Calculated properties

Formula  Theory  Remark  298 K reaction enthalpy [kJ mol⁻¹]
SiH2F2 + BH3 → SiH3F + BH2F (gas-phase ligand exchange)  PBE0-D3(BJ)//ωB97X-D3(BJ)  not checked against measurements  -3.9
reaction of Pt(CH3O)Cl(CO)2 with CH3OH to form Pt(CH3O)2(CO)2 and HCl in the gas phase  PW6B95-D3(BJ)//ωB97X-D3(BJ)  the same calculation in ωB97M-V missed its lab check on transition metals' reaction enthalpies  81.8
formation of TiCl3 and GeH3Cl from TiCl4 and GeH3 via gas-phase abstraction  PBE0-D3(BJ)//ωB97X-D3(BJ)  the same calculation in ωB97M-V missed its lab check on transition metals' reaction enthalpies  -40.2
reaction of SiBr2(OH)2 with H2O to form SiBr(OH)3 and HBr in the gas phase  PBE0-D3(BJ)//ωB97X-D3(BJ)  -  -21.0